DFT results

[PET-OMat-S (machine-learned potential)] Pt3As (I4/mmm): frequency of the highest optical mode at Γ in the computed cell = 174.3 cm^-1